## tetragonal intermetallic CoPt3Fe12 (P4/mmm)
PET-OMat-S (machine-learned potential) results
elastic constant C44: 107.7 GPa
ν_H: 0.348
polycrystalline longitudinal elastic wave velocity v_l: 4.737 km s⁻¹
v_t (polycrystal): 2.285 km s⁻¹
Debye temperature from elastic wave velocities: 327.6 K

## Cs3OsS4 (I4/mmm)
MACE-MPA-0 (machine-learned potential) results
remark: doubtful: it relaxed to a cell whose proportions differ from the given one's by over 8%
G_VRH: 6.09 GPa
Hill Young's modulus E_H: 16.56 GPa
elastic constant C11: 39.90 GPa
elastic constant C12: 21.68 GPa
elastic constant C13: 12.05 GPa
elastic constant C33: 20.97 GPa

## TaNi3 (P63/mmc)
PBEsol results
bulk modulus B: 247 GPa

## tetragonal In2CS (I-42d), +1.5% [110] uniaxial strain
HSE06 results
theoretical band gap E_g: 1.49 eV